When an O atom (bonded to 1 In and 2 Ga at 1.81 to 2.20 Å) in amorphous InGaO_x (In/Ga = 1/5) (quenched, defect-free, sample ID 8) is calculated with HSE06 on r2SCAN geometries (remark: such values missed their lab check; a learned potential made the glass), the quadrupole coupling C_Q of ¹⁷O is 5.21 MHz.
When an O atom (bonded to 3 In and 1 Zn; 3.57 Å from the defect) at interstitial H (charge -1; as a hydroxyl; nearest metals Zn at 2.5 Å, In at 2.6 Å, In at 2.6 Å, Zn at 2.7 Å and In at 2.9 Å) in amorphous InZnO_x (In/Zn = 2/1) is calculated with HSE06 on r2SCAN geometries (remark: such values missed their lab check; a learned potential made the glass; it may ionize in a larger cell; metals trap two of the electrons, and in HSE06 such forms are almost never as stable as charge +1; includes a lasting rearrangement of the glass), the quadrupole coupling C_Q of ¹⁷O is 1.27 MHz.